DFT results

PBEsol run on Al2GaB2N5 [Imm2] (remark: without LO-TO splitting) finished: highest Γ-point phonon frequency = 1028 cm-1
PBEsol run on PbCdTl2Br6 [R3] (remark: without LO-TO splitting) finished: highest Γ-point phonon frequency = 159 cm-1